## O-precovered Ru(0001) (0.25 ML, hcp sites, 2×2), surface Ru atom (bonded to 9 Ru, and to Br and Ti of the adsorbate; 1.2 Å below the adsorbate-free surface's top heavy atom; one of 2 alike) beside reacted TiBr4 (split into Br3Ti (on O and Ru) and Br (on Ru)), adsorption density 0.99 nm⁻²
r2SCAN ΔSCF on r2SCAN+rVV10 geometries results
remark: its lab check passed, but had no case like this; other products may be lower
core-level Ru 3d5/2 binding energy (from the Fermi level, calibrated to one measured line): 279.69 eV
core-level Ru 3d5/2 binding-energy shift (relative to the substrate's own line): -0.31 eV
initial-state part of the Ru 3d5/2 shift (relative to the substrate's own line): -0.26 eV
final-state (screening) part of the Ru 3d5/2 shift (relative to the substrate's own line): -0.05 eV